{"formula": "NaLaPdO3", "sg": "C2/m, #12", "xc": "TASK", "calculated offset of the lowest direct gap above the band gap from the TASK meta-GGA [eV]": 0.48}
{"formula": "Ag2CdSiTe3Se", "sg": "P1", "xc": "TASK", "calculated offset of the lowest direct gap above the band gap from the TASK meta-GGA [eV]": 0.00}
{"formula": "Cr2Si2O7", "sg": "C2/m, #12", "xc": "TASK", "calculated offset of the lowest direct gap above the band gap from the TASK meta-GGA [eV]": 0.08}
{"formula": "Sc2Se2S", "sg": "C2/m, #12", "xc": "TASK", "calculated offset of the lowest direct gap above the band gap from the TASK meta-GGA [eV]": 0.76}
{"formula": "MgZnSnO4", "sg": "Imma, #74", "xc": "TASK", "calculated offset of the lowest direct gap above the band gap from the TASK meta-GGA [eV]": 0.00}
{"formula": "Li2ZnGeO4", "sg": "Pc, #7", "xc": "TASK", "calculated offset of the lowest direct gap above the band gap from the TASK meta-GGA [eV]": 0.00}
{"formula": "LiNbO3-type MgTiO3", "sg": "R3c", "xc": "TASK", "calculated offset of the lowest direct gap above the band gap from the TASK meta-GGA [eV]": 0.16}
{"formula": "Ca2ZnN2", "sg": "I4/mmm", "xc": "TASK", "calculated offset of the lowest direct gap above the band gap from the TASK meta-GGA [eV]": 0.48}
{"formula": "BaZnO2", "sg": "P3_121, #152", "xc": "TASK", "calculated offset of the lowest direct gap above the band gap from the TASK meta-GGA [eV]": 0.02}
{"formula": "FeAsTe", "sg": "P2_1/c, #14", "xc": "TASK", "calculated offset of the lowest direct gap above the band gap from the TASK meta-GGA [eV]": 0.03}
{"formula": "scheelite ThGeO4", "xc": "TASK", "calculated offset of the lowest direct gap above the band gap from the TASK meta-GGA [eV]": 0.00}
{"formula": "beta-Ga2O3", "sg": "C2/m", "xc": "TASK", "calculated offset of the lowest direct gap above the band gap from the TASK meta-GGA [eV]": 0.04}